compound  space group  case  method  result
YGaN2  P3121, trigonal  -  PBEsol  orientationally averaged effective hole mass (harmonic average) 2.450 m₀
Ga3AlN2As2  P3m1, trigonal  Si atom occupying an As lattice site (Si_{As}) (next to 1 Al and 3 Ga), 1 of 8 replaced  PBEsol  ΔE_sub 0.8 eV
LaY2Cu  P4/mmm  -  PBEsol  Debye temperature from elastic wave velocities 224.8 K
MoReS3Te  Pmn21, orthorhombic  ultrathin sheet, N = 4 layers  r2SCAN+D3(BJ)  mean nearest-neighbour (NN) spacing 2.447 Å; thickness between the outermost atoms 22.71 Å; mean interlayer d-spacing 6.426 Å
NaLi2AgIn2Ga2S8  C2  -  PET-OMAD-S (machine-learned potential)  formation energy -0.8 eV per atom
Mo2RhNi(110) slab  Pmmm, orthorhombic  film 8.8 angstroms in thickness  PBEsol  work function φ 5.0 eV
Ni2AgSn4  R-3m, rhombohedral  -  r2SCAN  unit-cell edge length a 4.244 Å; unit-cell edge length c 26.71 Å; calculated density 8.371 g/cc; mean nearest-neighbour (NN) spacing 2.636 Å; shortest nearest-neighbor distance 2.597 Å
Mg2Ir3Zn6(100) slab  C2/m, monoclinic  film 8.6 angstroms in thickness  HSE06  work function φ 3.9 eV